DFT results

Q: What does r²SCAN give for ZnO2 (Pa-3)?
A: The shear elastic modulus is 72 GPa and the Young's modulus E is 188 GPa.

Task: estimate the r²SCAN result for ZrTa2PbC2 (P-3m1).
Answer: E_form -0.62 eV atom⁻¹

Task: estimate the r²SCAN result for Ba8Bi2O11 (P-1).
Answer: bulk modulus B_0 54 GPa

Q: What does r2SCAN+rVV10 give for RbMgF3 (Cmcm)?
A: The net magnetic moment μ is 0.00 μB/atom.

Task: estimate the r2SCAN+U+rVV10 result for an alpha-NaFeO2(10-14) slab (R-3m).
Answer: surface energy γ 0.90 J/m²

Q: What does r2SCAN+U give for Lu6CoV5O24 (F222)?
A: The atomic volume is 12.7 Å3/atom.

Q: What does r²SCAN give for AgGe23O47 (Pm)?
A: The calculated energy band gap is 1.07 eV.

Task: estimate the r²SCAN result for Fe3Pt2Ga (Immm).
Answer: net magnetic moment μ 1.54 μB/atom

Q: What does r²SCAN give for ScTaW2C4 (Pnma)?
A: The E_form is -0.48 eV atom⁻¹.

Task: estimate the r²SCAN result for NaSr2Ti3ON5 (P4/nmm).
Answer: density 4.20 g/cm3, energy relative to competing phases 22 meV/atom and atomisation energy per atom 5.55 eV atom⁻¹

Q: What does r²SCAN give for NbMo3C3 (Pm-3m)?
A: The E_form is -0.15 eV atom⁻¹.

Q: What does r²SCAN give for Sr2RuO5 (Pnma)?
A: The Wulff shape elongation is 1.34, the flatness of the equilibrium crystal habit is 1.01, the proportion of the equilibrium particle surface occupied by the dominant facet type is 44 %, the mean specific surface energy of the Wulff polyhedron is 0.64 J/m², the E_f of a 5 nm nanoparticle is -2.091 eV atom⁻¹ and the sphericity Ψ of the equilibrium particle shape is 0.90.

Q: What does r2SCAN+rVV10 give for Ba(O2)2 (P63/mmc)?
A: The maximum local magnetic moment is 0.41 μB, the μ_0M_s is 0.33 T, the magnitude of the spin polarization at the Fermi level is 100 % and the energy by which FM order is favored over the best competing order is 6 meV per magnetic atom.

Task: estimate the r²SCAN result for AuGaAl (F-43m).
Answer: density 8.90 g/cm3, energy relative to competing phases 3 meV/atom, atomisation energy per atom 3.64 eV atom⁻¹ and DOS(E_F) 0.28 per eV per atom

Task: estimate the r²SCAN result for W3SeF16 (P1).
Answer: atomic volume 16.8 Å3/atom

Q: What does r²SCAN give for NiAu2Ga6 (P-3m1)?
A: The calculated energy band gap is 0.00 eV.